{"compound": "transfer of one hydrogen atom from CH3OH* to the surface, leaving CH2OH*, on Ru(0001) initially covered with 1.3 Cp rings/nm²", "system": "1.59 nm² cell", "method": "r2SCAN+rVV10//rev-vdW-DF2", "remark": "the same calculation in rev-vdW-DF2 missed its lab check on clean surfaces' barriers; any barrier to entering the layer is left out", "Ea,app (from the gas-phase reactant) [eV]": -0.15}
{"compound": "reaction MoH2(EtCp)2* → MoH(EtCp)2* + H* on Mo(110) precovered with 9.1 CO per nm²", "system": "1.75 nm² cell", "method": "r2SCAN+rVV10//rev-vdW-DF2", "remark": "the same calculation in rev-vdW-DF2 missed its lab check on clean surfaces' barriers", "Ea,app (from the gas-phase reactant) [eV]": -3.33, "TS energy shift, covered minus clean surface, gas-referenced [eV]": 1.71}
{"compound": "reaction Rh(EtCp)(cod)* → Rh(cyclo[C(CHCH3)CHCHCHCH])(cod)* + H* on Rh(100)", "system": "cod: 1,5-cyclooctadiene", "method": "r2SCAN+rVV10//rev-vdW-DF2", "remark": "the same calculation in rev-vdW-DF2 missed its lab check", "Ea,app (from the gas-phase reactant) [eV]": -2.24}